Computed values

Compound & System & Theory & Remark & Initial-state ΔBE(In 1s) vs. the In mean in the defect-free film [eV] & Initial-state In 1s core-level binding energy shift relative to the same atom in the defect-free structure [eV] \\
\hline
amorphous InGaZnO4 (cooled at 270 K/ps) & In atom (bonded to 6 O; 2.89 Å from the defect) at interstitial H (charge +1; as a hydroxyl; nearest metals Ga at 2.4 Å, Zn at 2.5 Å, Zn at 2.6 Å, In at 2.9 Å and Zn at 2.9 Å) & r2SCAN meta-GGA & not checked against measurements; a learned potential made the glass; includes a lasting rearrangement of the glass; without the cell's charged background, about 0.2 eV higher per unit of positive charge; with the core hole its sign may differ & 0.47 & 0.20 \\